formula	space group	method	result	observed
SrPd2P2	I4/mmm	HSE06 hybrid DFT	calculated band gap 0.00 eV	band gap = 0 eV (ThCr2Si2 type, a metal, no gap)
VMnGa	I4mm	r2SCAN meta-GGA	site moments (V) -1.97 μB; site moments (Mn) 3.32 μB; site moments (Ga) -0.03 μB	-
Ta2VMn	P4/mmm	r2SCAN meta-GGA	mean Bader basin volume (Ta) 16.6 Å³; mean Bader basin volume (V) 11.8 Å³; mean Bader basin volume (Mn) 14.7 Å³	-
ScPtSi	P-6m2	r2SCAN meta-GGA	mean Bader charge (Sc) 1.66 e; mean Bader charge (Pt) -1.76 e; mean Bader charge (Si) 0.10 e	-